{"compound": "neutral Fe atom interacting with a neutral Rb atom in vacuum", "system": "lowest-energy state found, with respect to the isolated atoms", "method": "scalar-relativistic PBE0", "remark": "not checked against measurements", "potential energy of interaction with the atoms 2 Å apart [eV]": 1.789, "potential energy of interaction with the atoms 2.2 Å apart [eV]": 0.731, "potential energy of interaction with the atoms 2.4 Å apart [eV]": 0.144, "potential energy of interaction with the atoms 2.6 Å apart [eV]": -0.191}
{"compound": "dissociative (e,2e) reaction of gas-phase SiH₃(NiPr₂) leading to neutral SiH₃ and structurally rearranged NiPr₂⁺", "method": "PBE0-D3(BJ)//ωB97X-D3(BJ)", "remark": "not checked against measurements", "reaction threshold energy from thermochemistry at 0 K [eV]": 8.70}
{"compound": "amorphous Si₃N₄ network", "system": "reaction Si-N + NH3 → Si-NH2 + H-N of one molecule with one Si-N bond, attack on Si bonded to 4 N, cleaving one typical 1.74 Å bond to N that links 3 Si, at 109° and 130° to that bond", "method": "PBE0-D3(BJ) on r²SCAN+rVV10 geometries", "remark": "a learned potential made the glass; the attacked bond doesn't fully break; a higher saddle may lie on the way", "calculated supercell bandgap at the Γ point in the transition state [eV]": 4.92}
{"compound": "4H-SiC", "system": "C monovacancy neighboring an Al substitutional on Si, 4H polytype, charge 0, spin 1/2, on the hexagonal site of C and the quasi-cubic site of Si, about Cs symmetry, nucleus: Al with 3 C at 1.96 to 1.97 Å, part of the defect, 3.11 Å from the atom with the most spin", "method": "DD-PBE0 on HSE06 geometries", "quadrupole coupling constant C_Q(²⁷Al) [MHz]": 21.7, "site spin magnetisation (Voronoi-cell integration) [electrons]": 0.025}